DFT (PBE) predicts that Mn4Co2CuAuAl8 in Fmmm (remark: doubtful: it includes the strain energy of another functional's geometry) has an alloy formation enthalpy from the Pmmm parent compounds Mn₂CoAuAl₄ and Mn₂CoCuAl₄ of -1.332 meV per atom.